First-principles data

Calculations on mercury replacing gold (Hg(Au)) in CsCl-type CsAu (1/16 substitution) with rev-vdW-DF2 (remark: doubtful: it includes the strain energy of another functional's geometry) yield a substitution energy of 0.2 eV. Calculations on the (101) surface of Ca3Ag2Zn in P4/mmm (3.4 Å film) with r2SCAN+SOC (remark: doubtful: it includes the strain energy of another functional's geometry) yield a surface energy of 0.8 J/m².